With B3LYP-D4/C-PCM, we obtain for the first transition state in the aqueous cleavage of the Al-As bond of AlCl2(H2O)-AsH2 (a cluster model of AlAs) by HF (3 further explicit waters, etchant at 1 mol/L, direct path with no adduct; at this point: H transfer) an Al–As(leaving group) distance of 2.572 Å and an imaginary-mode frequency νi (magnitude) of 806 cm-1.